{"formula": "tetragonal Mo₂RuV₃", "sg": "P4/mmm, No. 123", "xc": "DFT-PBEsol", "density of states within about 0.2 eV of the Fermi level [states/eV per atom]": 0.699, "shear modulus (Hill average) [GPa]": 91.08, "Young's modulus (Hill average) [GPa]": 244.1, "elastic constant C11 [GPa]": 439.3, "elastic constant C12 [GPa]": 167.7, "elastic constant C13 [GPa]": 158.9}